{"compound": "Rb4SnBr6", "space_group": "R-3c", "method": "r2SCAN+rVV10", "calculated VBM–CBM gap [eV]": 3.60}
{"compound": "C14H11BrClNO", "space_group": "P-1", "method": "r2SCAN+rVV10", "calculated VBM–CBM gap [eV]": 2.27}
{"compound": "C12H4N2S2", "space_group": "P-1", "method": "HSE06", "calculated VBM–CBM gap [eV]": 1.00}
{"compound": "AlSb2Se2Cl4", "space_group": "P-1", "method": "HSE06", "calculated VBM–CBM gap [eV]": 1.72}
{"compound": "Pr2TeS2", "space_group": "P-3m1", "method": "HSE06", "remark": "4f levels left out", "calculated VBM–CBM gap [eV]": 2.39}
{"compound": "CrSb2S6", "space_group": "C2/m", "method": "HSE06", "calculated VBM–CBM gap [eV]": 0.00}
{"compound": "C16H14CuIN2S3", "space_group": "P-1", "method": "r2SCAN+rVV10", "calculated VBM–CBM gap [eV]": 1.88}
{"compound": "CaY2Te4", "space_group": "P2/m", "method": "HSE06", "calculated VBM–CBM gap [eV]": 1.22}